{"formula": "HfTa₃Si₄", "sg": "Pmm2", "xc": "LDA", "DOS within ~0.2 eV of E_F [states/eV per atom]": 0.466}
{"formula": "Co2Cu3", "sg": "R-3m", "xc": "GGA-PBEsol", "DOS within ~0.2 eV of E_F [states/eV per atom]": 0.552, "spin polarization ratio near the Fermi energy [%]": -42.08, "largest local magnetic moment (spin contribution) [Bohr magnetons]": 1.572}
{"formula": "Mo₂N", "sg": "R-3m", "case": "biaxially strained by -0.75% in the (0001) plane", "xc": "GGA-PBE", "DOS within ~0.2 eV of E_F [states/eV per atom]": 0.572, "average band velocity magnitude at E_F [10⁵ m/s]": 3.992, "strain energy [meV per atom]": 2.238, "average in-plane normal stress (+ tensile, − compressive) [GPa]": -3.940}
{"formula": "Sc₂Mn₂N₃Cl₃", "sg": "P-6m2", "xc": "r²SCAN", "DOS within ~0.2 eV of E_F [states/eV per atom]": 0.139, "spin polarization ratio near the Fermi energy [%]": 39.52, "largest local magnetic moment (spin contribution) [Bohr magnetons]": 3.751}
{"formula": "CoNiAl₂", "sg": "P4/mmm", "case": "biaxially strained by +1.2% in the (100) plane", "xc": "GGA-PBE", "DOS within ~0.2 eV of E_F [states/eV per atom]": 0.547, "average band velocity magnitude at E_F [10⁵ m/s]": 3.911}
{"formula": "beta-NiZn", "sg": "Pm-3m", "xc": "revTPSS", "DOS within ~0.2 eV of E_F [states/eV per atom]": 0.563, "average band velocity magnitude at E_F [10⁵ m/s]": 4.540}
{"formula": "CaYAsS", "sg": "P4/mmm", "xc": "WC", "DOS within ~0.2 eV of E_F [states/eV per atom]": 0.039}
{"formula": "W₂IrAg", "sg": "Pmm2", "xc": "GGA-PBEsol", "DOS within ~0.2 eV of E_F [states/eV per atom]": 0.676, "average band velocity magnitude at E_F [10⁵ m/s]": 3.829}